HISS predicts that missing O atom with S added, near the boundary of amorphous SiO2 on amorphous InGaZnO4 (1.6 Å into the a-SiO2 from interface 1) (remark: one site in one model; not checked against measurements) has an E_bind of S (isolated-atom reference, positive = stable against loss of the atom), same charge +2 with and without the atom of 0.45 eV, an E_bind of S (isolated-atom reference, positive = stable against loss of the atom), same charge 0 with and without the atom of 5.07 eV, a binding energy with respect to atomic S (positive = exothermic binding) at EF = EV of amorphous InGaZnO4 of 0.45 eV, a binding energy of S relative to a free S atom (positive if bound), Fermi level at midgap of amorphous InGaZnO4 of 1.04 eV and a binding energy with respect to atomic S (positive = exothermic binding) at EF = EC of amorphous InGaZnO4 of 4.60 eV.